At the PBEsol on HSE06 geometries level, S_C-C_Si in 4H-silicon carbide (4H polytype, charge +1, spin 1/2, on the hexagonal site of C and the quasi-cubic site of Si, about Cs symmetry, nucleus: Si with 4 C at 1.87 to 1.89 Å, 2.61 Å from the atom with the most spin, mean of 2 alike) (remark: the isotropic part lacks core polarization) shows an isotropic HFCC of ²⁹Si of -50.3 MHz and a ²⁹Si anisotropic hyperfine parameter b (with A∥ = a + 2b) of -2.40 MHz. At the DD-PBE0 on HSE06 geometries level, Bi on Si's site next to S on Si's site in diamond cubic Si (space group Fd-3m) (charge 0, spin 1/2, about Cs symmetry, nucleus: Si with 4 Si at 2.34 to 2.36 Å, 5.82 Å from the atom with the most spin, mean of 2 alike) (remark: probably depends on the cell's size; the isotropic part lacks core polarization) shows an isotropic HFCC of ²⁹Si of -18.8 MHz and a ²⁹Si anisotropic hyperfine parameter b (with A∥ = a + 2b) of -0.45 MHz.